Simulation summary

## Ca6AuSb2 in P-62m, (10-10) surface, 21.3 Å film
PBEsol results
work function: 2.8 eV

## Mg4Zn3 in P63/m, (0001) surface, 11.5 Å film
HSE06 results
work function: 3.9 eV

## rhombohedral RhTi2C in No. 166, (11-20) facet, film 7.4 angstroms in thickness
r²SCAN+SOC results
work function: 3.5 eV

## rhombohedral Cu3Ca in No. 166, (11-20) facet, film 6.2 angstroms in thickness
MVS results
remark: doubtful
work function: 3.9 eV

## ZrMgSb, film, in (001) orientation,, thickness t ≈ 7 Å (ordered-cell indices), Zn substitution at the outermost Mg sites
HSE06 results
work function: 4.2 eV

## Ba2Al in P-62m, (10-10) surface, 15.2 Å film
PBEsol results
work function: 2.2 eV

## AgScAs2, film, in (101) orientation,, with a thickness of about 11 Å, orientation given in the ordered crystal's own axes
vdW-DF-C09 results
work function: 3.3 eV

## tetragonal Ti6C2O in No. 136, (001) facet, film 18.3 angstroms in thickness
r²SCAN+D3(BJ)-ATM results
work function: 3.2 eV

## hexagonal Ag6LaBa2 in No. 191, (10-10) facet, film 7.2 angstroms in thickness
AM05 results
work function: 2.2 eV

## rhombohedral Nb2CSb in No. 166, (11-20) facet, film 11.4 angstroms in thickness
MS-PBEl results
work function: 3.8 eV

## tetragonal InMgCa in No. 129, (100) facet, film 8.9 angstroms in thickness
LDA results
work function: 3.4 eV

## TiPdSi in Pnma, (001) surface, 3.7 Å film
PBEsol results
work function: 3.9 eV

## orthorhombic PtNbGe in No. 62, (001) facet, film 15.0 angstroms in thickness
PBEsol results
work function: 4.5 eV

## Bi2Ti6P, film, in (10-10) orientation,, thickness t ≈ 12 Å (ordered-cell indices), Ta substitution at the outermost Ti sites
LDA results
work function: 4.0 eV

## Zr5GaSn2 in I4/mcm, (100) surface, 11.1 Å film
HSE06 results
work function: 4.1 eV

## tetragonal Sn3YLa4 in No. 140, (101) facet, film 13.9 angstroms in thickness
r²SCAN+SOC results
work function: 3.1 eV

## monoclinic Ru3Sr2O8 in No. 12, (110) facet, film 5.4 angstroms in thickness
PBEsol+SOC results
work function: 3.6 eV

## tetragonal Rh4ZrSc5 in No. 123, (110) facet, film 6.8 angstroms in thickness
LDA results
work function: 3.6 eV

## monoclinic OsRuTe4 in No. 10, (110) facet, film 6.4 angstroms in thickness
HISS+SOC results
work function: 4.6 eV

## rhombohedral HgSnSe2 in No. 160, 2D form, 3L
LDA results
remark: doubtful
work function: 4.6 eV

## Sr2Pt3Zn6, (10-10) film, about 13 Å thick (on the ordered crystal's own axes)
r2SCAN results
work function: 3.3 eV

## HfNbNiSi2 in C2/m, (010) surface, 7.6 Å film
N12 results
work function: 4.1 eV

## monoclinic AuNb4 in No. 12, (001) facet, film 16.2 angstroms in thickness
r2SCAN results
work function: 3.6 eV

## BaAg4As2 in P42/mnm, (001) surface, 10.7 Å film
HSE06 results
work function: 4.0 eV

## tetragonal RhZrHf4 in No. 123, (110) facet, film 4.5 angstroms in thickness
rMS-RPBEl results
work function: 3.8 eV

## Mg3Ru in I4/mmm, (100) surface, 10.2 Å film
HSE06 results
remark: doubtful: the cell's symmetry or starting geometry may have kept it from a lower structure
work function: 3.8 eV

## tetragonal RuTa4 in No. 87, (100) facet, film 3.6 angstroms in thickness
mBEEF results
work function: 4.1 eV

## Nb2Ta5, film, in (101) orientation,, ~10 Å slab cut parallel to the {710} planes of the cubic parent structure
PBEsol results
work function: 3.8 eV

## Ti5WCo4 in P4/mmm, (110) surface, 8.5 Å film
PBEsol results
work function: 4.3 eV

## ZnLaAs2, film, in (100) orientation,, thickness t ≈ 8 Å (ordered-cell indices), Ag substitution at the outermost Zn sites
PBEsol results
work function: 3.7 eV

## tetragonal BiCoLa3 in No. 140, (100) facet, film 11.2 angstroms in thickness
HSE06 results
work function: 2.2 eV

## hcp Sn in P63/mmc, (10-11) surface, 10.2 Å film
WC results
work function: 4.2 eV
experiment: Sn (β, I41/amd): work function = 4.5 eV (outgassed surface, photoelectric threshold)